Calculated properties

Crystal; Symmetry; System; Functional; Remark; Result
ordered Sn0.5Ge0.5O; P4/nmm, tetragonal; +2% uniaxial strain along [100]; r2SCAN+rVV10; doubtful; lowest zone-center optical phonon frequency (negative if imaginary) -92.55 cm^-1
Eu2FeH6; Fm-3m, cubic; -; PBEsol+U; -; lowest zone-center optical phonon frequency (negative if imaginary) 107.1 cm^-1
ordered ZrPtSe3.5Te0.5; P3m1, trigonal; -; rVV10; -; lowest zone-center optical phonon frequency (negative if imaginary) 19.86 cm^-1
BaAsF; Cmcm, orthorhombic; -; r²SCAN; -; lowest zone-center optical phonon frequency (negative if imaginary) 79.52 cm^-1
ScGeSb; P4/nmm, tetragonal; -; HSE06; -; lowest zone-center optical phonon frequency (negative if imaginary) 83.24 cm^-1
LuBiO3; R-3, rhombohedral; at 6 GPa; r²SCAN; -; "lowest zone-center optical phonon frequency (negative if imaginary) 113.1 cm^-1; average electronic part of the relative permittivity 5.260; static refractive index n(0) averaged over directions 2.293; birefringence (n_e − n_o) -0.031"
ordered In0.75Ga0.25Te0.25S0.75; Pm, monoclinic; +1% biaxial strain in the (001) plane; PBEsol; -; lowest zone-center optical phonon frequency (negative if imaginary) 39.13 cm^-1
TaNb4VC3; P3m1, trigonal; -; PBEsol; -; lowest zone-center optical phonon frequency (negative if imaginary) 46.56 cm^-1
Ag3Ga2; P-3m1, trigonal; -; HSE06; -; lowest zone-center optical phonon frequency (negative if imaginary) 41.83 cm^-1
Al3PAs2; Imm2, orthorhombic; -3% biaxial strain in the (001) plane; PBEsol; -; "lowest zone-center optical phonon frequency (negative if imaginary) 84.43 cm^-1; direction-averaged lattice contribution to the thermal conductivity at room temperature 42.21 W m⁻¹ K⁻¹; lattice thermal conductivity (κ_xx + κ_yy + κ_zz)/3 at room temperature with one isotope per element 42.21 W m⁻¹ K⁻¹"
K4H3F; I4/mmm, tetragonal; at 3 GPa; r²SCAN; -; "lowest zone-center optical phonon frequency (negative if imaginary) 81.59 cm^-1; average electronic part of the relative permittivity 2.482; static refractive index n(0) averaged over directions 1.575; birefringence (n_e − n_o) -0.003"
Hf2SnS2Se4; P3m1, trigonal; +3% biaxial strain in the (0001) plane, other dimensions held; PET-OMAD-S+D3(BJ) (machine-learned potential); -; lowest zone-center optical phonon frequency (negative if imaginary) 20.95 cm^-1